First-principles data

BaZn2GaGe (I-4m2)
functional: DFT (r2SCAN)
density of states within about 0.2 eV of the Fermi level: 0.406 states/eV per atom
Drude plasma energy (mean over directions): 5.339 eV
Drude plasma energy (in the basal plane): 6.021 eV
Drude plasma energy (along c): 3.607 eV
resistivity times mean free path, ρλ (mean over directions): 13.90 10⁻¹⁶ Ω m²
resistivity times mean free path, ρλ (in the basal plane): 11.15 10⁻¹⁶ Ω m²